Calculated properties

crystal; symmetry; case; method; density of states within about 0.4 eV of the Fermi level [states/eV per atom]
PtPdGe; P4/nmm, No. 129; -; DFT (PBEsol); 0.230
Pt₂ZnGa₂; P3̄m1, No. 164; silver replacing platinum, 8.33% Ag; DFT (r2SCAN); 0.274
ScNbCo₄; F4̄3m, No. 216; zinc replacing cobalt, 1 in 16; hybrid DFT (HSE06); 0.729
Sc₅Pd₂As; Fmmm, No. 69; neutral arsenic-on-palladium antisite defect, 32-atom cell; DFT (r2SCAN); 0.864
Zr₂PS₂; R3̄m, No. 166; -; vdW-DF-cx; 0.346
Cu3Au-type PtCu₃; -; tantalum replacing copper, 1 in 24; hybrid DFT (HSE06); 0.207
Ti₆GeSi₂; P31m, No. 157; -; r2SCAN+SOC; 0.636
TaGe2; P6222; Ni substituting for Ge (site 2 of 2), 16.7% Ni; OFR2; 0.590